r2SCAN+U+rVV10 shifted to the HSE06 gap predicts that NH4Fe(SO4)2 (space group R3) has a direct optical absorption onset E_onset at 1 μm⁻¹ of 3.83 eV, a calculated absorption edge offset above Eg of 0.09 eV, a direct optical absorption onset E_onset at 10 μm⁻¹ of 3.91 eV, a 589 nm absorption coefficient due to k-conserving transitions of 0.00 per μm and a theoretical maximum power conversion efficiency of a 0.5 μm thick solar cell from direct absorption of 0.2 %.

r²SCAN gives Ti4CuInN2 (space group P-6m2, No. 187) a real permittivity ε′ at 633 nm of 3.8 and an ε″(633 nm) of 20.

r²SCAN predicts that La5Ga2Ge5 (space group C2/m, No. 12) has an interband imaginary permittivity ε″ at 3 eV of 14 and an interband imaginary permittivity ε″ at 5 eV of 8.7.

r²SCAN gives Ca2AgZn4Si3 (space group P-4m2, No. 115) a real permittivity ε′ at 633 nm of 5.9 and an ε″(633 nm) of 15.

r2SCAN+rVV10 predicts that GeOF2 (space group Pnna) has a convex hull distance ΔE_hull of 91 meV atom⁻¹, an energy of cohesion of 4.40 eV/atom and a theoretical density of 3.70 g/cm3.

HSE06 predicts that C26H18Cl6FeN10S2 (space group P-1) has a calculated minimum direct band gap of 2.59 eV and a calculated band gap including spin-orbit coupling of 2.58 eV.

r²SCAN predicts that NbWAl6 (space group P4/mmm, No. 123) has a ħω_p of 3.15 eV, a root-mean-square Fermi velocity of 3.81 ×10⁵ m/s, a bulk resistivity × electron mean free path of 20.4 ×10⁻¹⁶ Ω m², an ωp,min of 2.94 eV, an ωp,max of 3.25 eV and a resistivity scaling figure of merit ρλ for the best axis of 18.5 ×10⁻¹⁶ Ω m².

r²SCAN gives YZrCo2Al (space group Imm2, No. 44) a saturation magnetisation μ_0M_s of 0.14 T and a spin polarization at the Fermi level of -5 %.

r²SCAN gives TiCd (space group P4/nmm, No. 129) a Ti-3d N(EF) per eV per Ti atom of 0.90 and a Cd-4d N(EF) per eV per Cd atom of 0.006.

r²SCAN predicts that Fe2Sb3Te (space group Pm, No. 6) has a compression modulus of 68 GPa.

HSE06 gives copper(I) chloride (space group Fm-3m, No. 225) a calculated Eg of 2.33 eV. Experimentally, CuCl (γ, cubic) has a band gap of 3.4 eV (direct, at low temperature).

r²SCAN gives Hf4RhAu (space group P4/mmm, No. 123) a colour parameter L* of 78, a CIE a* of 0.00, a CIELAB yellow-blue coordinate b* of 3 and a CIE 1976 a,b chroma of 3.

r²SCAN predicts that La2YZnS5 (space group Cmc21) has a La-5d N(EF) per eV per La atom of 0.37, a La-4f N(EF) per eV per La atom of 0.15, an Y-4d N(EF) per eV per Y atom of 0.30, a Zn-3d N(EF) per eV per Zn atom of 0.001 and a S-3p N(EF) per eV per S atom of 0.023.

r²SCAN predicts that Pd6Zn2Si (space group P-62m, No. 189) has a Pd-4d N(EF) per eV per Pd atom of 0.25, a Zn-3d N(EF) per eV per Zn atom of 0.010 and a Si-3p N(EF) per eV per Si atom of 0.42.

r2SCAN+rVV10 shifted to the HSE06 gap predicts that SrCaAsCl (space group R3m) has a no(589 nm) of 2.82 and a real part of the refractive index for E ∥ c at 589 nm of 2.57.

r2SCAN+rVV10 predicts that Ag2TcBr6 (space group R-3) has a me* in the ab plane of 2.3 m₀ and a conduction-band effective mass along c of 5.7 m₀.